Computed values

According to r2SCAN+SOC, Nb6Mo5Ge(001) [Immm] (20.3 Å thick layer) has a theoretical band gap of 0.00 eV.

At the DFT-LDA level, Mn2Fe(001) [C2/c] (9.8 Å thick layer) shows a work function of 5.25 eV.

According to GGA-PBEsol, a (010) surface slab of V3W3Cr2 (~8 Å thick ({110} of the parent tetragonal lattice)) has a work function of 4.84 eV.

According to r²SCAN, ZrCoCu2 [Fmmm] has an elastic Debye temperature of 338.0 K.

According to PET-OMAD-S (machine-learned potential), V3Ru2Ga2 [R-3m] has an energy of formation of -0.33 eV/atom.

According to GGA-PBEsol, the neutral O vacancy (VO) in barium yttrium oxide [Fd-3m] (28 atoms per supercell) has a theoretical widest gap near the Fermi level of 2.440 eV and a theoretical gap between filled and empty levels of 0.803 eV.

At the r2SCAN+D3(BJ) level, a neutral In interstitial (In_i) in In2AlAs3 [P63mc] (supercell size: 36 atoms, reference: pure elements) (remark: doubtful) shows a defect formation energy of 2.97 eV.

At the rev-vdW-DF2 level, As on the Si site (AsSi) in monoclinic Pt3Si (1 out of 8) (remark: doubtful: it includes the strain energy of another functional's geometry) shows a substitution energy of 1.80 eV.